Calculated properties

| Formula | Symmetry | Case | Method | Remark | Result | expt. |
|---|---|---|---|---|---|---|
| triclinic C20H16Cl4Cu4P4 | P-1, no. 2 | - | HSE06+D3(BJ) | - | calculated smallest direct gap 2.697 eV; shear modulus (Hill average) 4.13 GPa; Young's modulus (Hill average) 11.14 GPa; Poisson's ratio (Hill average) 0.350 | - |
| NiAg2CuO4 | P2/m | +0.5% biaxial strain in the (001) plane | r²SCAN | - | net moment 0.33 μB/atom | - |
| monoclinic Pd5S (palladium sulfide) | C2/m, no. 12 | - | GGA-PBEsol | - | lattice constant a 8.933 Å; lattice constant b 4.242 Å; lattice constant c 5.366 Å; density 10.82 g/cm³; mean distance to the nearest neighbour 2.432 Å; β of the conventional cell 121.7 ° | - |
| rhombohedral Hf7Rh6 intermetallic | R-3m, no. 166 | - | r²SCAN | - | density of states within about 0.4 eV of the Fermi level 0.761 states/eV per atom | - |
| tetragonal Sc2MoO6 (scandium molybdenum oxide) | I-42m, no. 121 | - | WC | - | elastic constant C13 119.8 GPa; elastic constant C33 258.2 GPa; elastic constant C44 51.06 GPa; Poisson's ratio (Hill average) 0.347; longitudinal speed of sound in a polycrystal 7.345 km/s; transverse speed of sound in a polycrystal 3.554 km/s | - |
| triclinic SrCaMoO5 (strontium calcium molybdenum oxide) | P1, no. 1 | - | HSE06 | - | calculated band gap 4.43 eV | - |
| trigonal MnFe2Co4Pt2 intermetallic | P3m1, no. 156 | +1% biaxial strain in the (0001) plane | HISS | - | calculated band gap 0.00 eV | - |
| tetragonal Ti3Ni4 intermetallic | I4/mmm, no. 139 | - | GGA-PBEsol | - | energy of formation -0.36 eV/atom | - |
| rhombohedral nickel trichloride (NiCl3) | R-3, no. 148 | - | vdW-DF2 | - | volume 23.0 Å³/atom | - |
| hexagonal Y3PdIn5 intermetallic | P-62m, no. 189 | -0.75% uniaxial strain along [1-100] | r²SCAN | - | mean transverse strain 0.214 % | - |
| monoclinic PdGeS4 | P2/m, no. 10 | - | LDA | doubtful: it relaxed to a cell whose proportions differ from the given one's by over 8% | energy of formation -0.49 eV/atom | - |
| rhombohedral Ti2Co3Cu intermetallic | R-3m, no. 166 | - | GGA-PBEsol | - | volume 12.1 Å³/atom | - |
| anatase (titanium dioxide) | - | +2.25% shear strain between [001] and [110] | vdW-DF-cx | doubtful | hole mass (harmonic mean over directions) 1.411 m_e | unstrained TiO2 (anatase, I41/amd): hole mass = 0.8 m_e |
| orthorhombic ZrHf2SiO8 | Cmm2, no. 35 | on the lattice of Hf2TiSiO8 | GGA-PBEsol | - | hole mass (harmonic mean over directions) 2.133 m_e | - |
| LaHfSbO6 | P312 | +0.5% biaxial strain in the (11-20) plane | r²SCAN | - | volume 14.4 Å³/atom | - |
| 2H delafossite CuYO2 | - | -1.5% biaxial strain in the (0001) plane | evGW0@r2SCAN | - | onset of strong absorption (10 per μm) 4.465 eV; reflectance at 589 nm 12.15 %; refractive index at 589 nm 2.071; extinction coefficient at 589 nm 0.000; refractive index at 193 nm 1.853; extinction coefficient at 193 nm 0.728 | - |